DFT results

wurtzite ZnO(0001) sandwiched between short-circuited Re(0001) electrodes, 8 cation planes thick, hcp Re strained to fit the film, single domain | r2SCAN+rVV10 (remark: the same calculation in HSE06 missed its lab check; an interface reacted; a band edge is near the Fermi level in r2SCAN+rVV10, so carriers may spill into the film) | electron barrier (interface that the polarization points away from) -0.86 eV | electron barrier (interface that the polarization points toward) -0.04 eV | hole barrier (interface that the polarization points away from) 2.04 eV | hole barrier (interface that the polarization points toward) 1.22 eV